According to rSCAN, an ultrathin sheet of ZrSSe [P-3m1] (2 layers) has a calculated Eg (direct) of 1.492 eV. According to LAK, AlRe3 [Cmcm] has a density of electronic states g(E) within roughly 0.4 eV on either side of the Fermi level of 0.607 states/eV per atom. At the PBE+D3(BJ) level, a sulfur substitutional on bromine in RuBr3 [P63/mcm] (1 in 18) shows a length of lattice vector a of 6.381 angstrom, a c-axis length of 5.832 angstrom, an average distance from the dopant site to its 2 nearest neighbors of 2.205 angstrom and a change in average atomic volume of -0.928 %. According to PW91, AlIn2P3(100) [I-4m2] (6.1 Å film) (remark: doubtful: it includes the strain energy of another functional's geometry) has a surface energy γ of 0.76 J/m^2.